Calculations on substitutional Al on the Si site at a pure-edge threading dislocation (b = a) in SiC (carborundum) (P6<sub>3</sub>mc, #186) (4H crystal, dislocation running along [0001], b = 1/3⟨11-20⟩, plane of glide (1-100), energetically preferred core of those found, line coverage of one defect per 10.1 Å) with r²SCAN (remark: not checked against measurements) yield a 0/-1 charge-state transition energy at the dislocation core, referenced to the bulk valence band edge of 1.00 eV and a 0/-1 charge-state transition energy in the bulk crystal, away from the dislocation, referenced to the bulk valence band edge of 0.07 eV.
With HSE06 on r2SCAN geometries, we obtain for La_i at the 30° Shockley partial in Si (elemental silicon) (Fd-3m, #227) (Burgers vector 1/6⟨112⟩, line along ⟨110⟩, glide plane (111), core structure: glide set, with its core atoms paired along the line, one defect per 15.4 Å of line) (remark: not checked against measurements) a 0/-1 charge-state transition energy in the bulk crystal, away from the dislocation, referenced to the bulk valence band edge of 1.00 eV.